Computed values

C3 Si2 Sn7 [Cm, monoclinic] by MACE-MPA-0 (machine-learned potential) => lowest optical-branch frequency at the BZ center (negative for an imaginary mode) 41.08 cm-1
MnCN2 [P63/mmc] by hybrid DFT (HSE06) (remark: not the ground state) => bulk modulus B 102 GPa